First-principles data

HSE06 gives missing O atom with F added, near the boundary of amorphous Al₂O₃ on amorphous InGaZnO₄ (0.7 Å into the amorphous InGaZnO4 from interface 2) (remark: one site in one model; not checked against measurements) a binding energy (positive if bound) relative to a free F atom (charge +1 before and after) of 7.36 eV.
HSE06 predicts that oxygen vacancy with incorporated fluorine near the interface of amorphous SiO₂ on amorphous InGaZnO₄, model 2 (3.2 Å into the amorphous InGaZnO4 from interface 1) (remark: one site in one model; includes a wider rearrangement of the stack; not checked against measurements) has a binding energy (positive if bound) relative to a free F atom (charge +1 before and after) of 6.71 eV and a binding energy (positive if bound) relative to a free F atom (Fermi level at the CBM of amorphous InGaZnO4) of 6.08 eV.